Calculated properties

formula  case  method  remark  ΔBE(Ga 2p3/2) vs. the substrate peak [eV]
amorphous InGaZnO4 with 6.9 OH per nm²  surface Ga atom (bonded to 3 O, and to N of the adsorbate; 1.0 Å below the adsorbate-free surface's top heavy atom) beside reacted Ta(NMe2)5 (turned into C10H31N5Ta (with H from the slab, on Ga and O)), coverage 0.86 per nm²  HSE06 ΔSCF on r2SCAN+rVV10 geometries  its lab check passed, but had no case like this; one small patch, and a learned potential made the glass; the surface is metastable, as it has a lower form; other products may be lower  0.34